DFT results

According to r²SCAN+rVV10 with HSE06 band edges, the KAuO2(010)/InP(100) heterointerface has a valence offset (film less substrate) of -1.87 eV and a conduction offset (film less substrate) of -0.357 eV. At the HSE06 with spin–orbit coupling level, the interface of Ge with In0.0625Al0.9375P, strained to In0.25Ga0.75P (110) (remark: this method failed a lab check: barrier for electrons) shows an electron barrier from the first layer into the second of -0.164 eV. According to r²SCAN+rVV10, the NiSb(10-10)/YB6(111) interface has a work of separation of 0.704 J/m², a shortest distance across of 2.44 Å and a contact potential of 0.516 eV. According to r²SCAN+rVV10 with HSE06 band edges, the NdN(100)/AlAs(100) heterointerface (remark: 4f levels left out) has a valence offset (film less substrate) of -0.109 eV and a conduction offset (film less substrate) of -1.59 eV. According to r²SCAN+rVV10, Fm-3m Cu(110) on I4/mmm Bi2O2Se(112) has a shortest distance across of 2.04 Å and an interface dipole of 0.593 eV. According to r²SCAN+rVV10, F-43m CdSe(110) on Fm-3m TmN(100) has a work of separation of 0.584 J/m², a shortest distance across of 2.34 Å and an interface dipole of 1.30 eV. At the r²SCAN+rVV10 with HSE06 band edges level, the InGaAs2(001) [zincblende (100)]/MgSe(100) heterointerface shows a valence offset (film less substrate) of 1.43 eV and a conduction offset (film less substrate) of -0.546 eV. At the HSE06 with spin–orbit coupling level, GaSb/In0.75Al0.0625Ga0.1875As on GaSb(001) shows an electron barrier from the first layer into the second of -0.806 eV, a hole barrier from the first layer into the second of 0.516 eV, a theoretical first layer's gap of 0.589 eV and a theoretical second layer's gap of 0.299 eV. According to r²SCAN+rVV10 with HSE06 band edges, Hf5Al3N(10-10)/ThNiSn(110) (remark: this method failed a lab check: a barrier's change between two metals on one substrate) has an electron barrier of -0.0765 eV and a hole barrier of 0.309 eV. At the r²SCAN with HSE06 band edges level, EuSi2 on InAs(001) (remark: this method failed a lab check: a barrier's change between two contacts on one III–V crystal; this method failed a lab check: a barrier's change between two nitrides or other such compounds on Si or Ge) shows an electron barrier of -0.442 eV and a hole barrier of 0.691 eV. At the r²SCAN with HSE06 band edges level, the Pb/Si(110) contact shows an electron barrier of 0.713 eV and a hole barrier of 0.406 eV. Measurements on Pb on Si find a Schottky barrier for electrons of 0.7 eV ((111) face, Si(111)(7x7)-Pb interface structure) and a Schottky barrier for holes of 0.56 eV (p-type). At the a dielectric-dependent hybrid with spin–orbit coupling level, the interface of SrSnO3 with PbHfO3, strained to PbHfO3 (001) shows a hole barrier from the first layer into the second of -1.34 eV, a theoretical first layer's gap of 4.01 eV and a theoretical second layer's gap of 3.48 eV. According to r²SCAN+rVV10, 1L-PtSe2 supported on Mg(0001) (remark: the sheet didn't stay whole) has a unrelaxed work of separation of 1.38 J/m², a spacing of 2.23 Å, a work function of the contact of 3.74 eV and a change of vacuum level on adding the sheet of 1.26 eV. According to HSE06 with spin–orbit coupling, In0.0625Al0.1875Ga0.75N/GaN on GaN(10−10) has an electron barrier from the first layer into the second of -0.0258 eV, a theoretical first layer's gap of 3.31 eV and a theoretical second layer's gap of 3.22 eV. At the r²SCAN+rVV10 with HSE06 band edges level, Pm-3m ScPd3(100) on F-43m TmNiSb(100) (remark: this method failed a lab check: a barrier's change between two metals on one substrate; 4f levels left out) shows an electron barrier of 0.253 eV and a hole barrier of 0.130 eV. According to r²SCAN+rVV10, the Ag(111)/FeSi2(201) interface (remark: this method failed a lab check: work of separation) has a work of separation of 2.15 J/m². According to r²SCAN+rVV10, Fm-3m CsF(110) on Cmcm KCuO2(110), fit 3 has a work of separation of 0.585 J/m², a shortest distance across of 2.48 Å and an interface dipole of -0.0885 eV. At the a dielectric-dependent hybrid with spin–orbit coupling level, the interface of β-Al0.25In0.25Ga1.5O3 with β-Al0.5In0.5GaO3, strained to β-Al0.5In0.5GaO3 (−201) shows an electron barrier from the first layer into the second of 0.124 eV, a theoretical first layer's gap of 4.79 eV and a theoretical second layer's gap of 4.69 eV. At the r²SCAN+rVV10 level, the orthorhombic perovskite BaTiO3(100)/SrS2(112) interface shows a work of separation of 1.13 J/m², a shortest distance across of 2.46 Å and an interface dipole of -0.0102 eV. At the r²SCAN+rVV10 level, Fd-3m La2Zr2O7(110) on P42/mnm TiO2(100) shows a work of separation of 0.978 J/m², a shortest distance across of 1.80 Å and an interface dipole of -1.89 eV. At the r²SCAN+rVV10 level, the rhombohedral InSe(0001)/KO(111) interface shows a work of separation of 0.282 J/m², a shortest distance across of 3.18 Å and an interface dipole of 2.31 eV. At the DFT (r2SCAN) level, GdGaO3 (space group Pnma) shows a formation energy of -2.94 eV per atom. According to r²SCAN+rVV10 with HSE06 band edges, P-3m1 SrZn2As2(10-11) on Fddd SrN6(011) has a valence offset (film less substrate) of 3.61 eV and a conduction offset (film less substrate) of -0.214 eV. At the r²SCAN+rVV10 level, the Mg(0001)/RbLuO2(0001) interface, coincidence cell 3 shows a shortest distance across of 3.98 Å and an interface dipole of 2.46 eV. At the r²SCAN+rVV10 level, I4mm BaSrTi2O6(100) [perovskite (110)] on Immm CsS(011) shows a work of separation of 0.306 J/m², a shortest distance across of 2.97 Å and an interface dipole of 0.956 eV. According to r²SCAN+rVV10, 1L-antimonene supported on RhTe2 has a unrelaxed work of separation of 0.414 J/m², a spacing of 3.05 Å, a work function of the contact of 5.22 eV and a change of vacuum level on adding the sheet of -0.884 eV. According to r²SCAN+rVV10, the Ti2InN(0001)/Bi2Se3(0001) interface, coincidence cell 2 (remark: this method failed a lab check: work of separation) has a work of separation of 2.89 J/m². At the r²SCAN+rVV10 with HSE06 band edges level, the RuSb2(010)/CaF2(111) heterointerface shows a valence offset (film less substrate) of 4.33 eV and a conduction offset (film less substrate) of -4.64 eV. According to r²SCAN+rVV10, R-3m Sb(0001) on Im-3m Mo(111) has a work of separation of 2.93 J/m², a shortest distance across of 2.76 Å and a contact potential of 0.540 eV. At the r²SCAN+rVV10 with HSE06 band edges level, P63/mmc Sr(0001) on F-43m CdSe(110) (remark: this method failed a lab check: a barrier's change between two metals on one substrate) shows an electron barrier of -0.344 eV and a hole barrier of 1.73 eV. At the r²SCAN+rVV10 level, Fd-3m LaRu2(111) on Fd-3m HfMo2(111) shows a work of separation of 4.87 J/m², a shortest distance across of 2.62 Å and a contact potential of -0.285 eV. At the r²SCAN+rVV10 level, the Sb2Te3(0001)/MoSe2(0001) interface shows a work of separation of 0.272 J/m², a shortest distance across of 3.64 Å and an interface dipole of -0.0450 eV.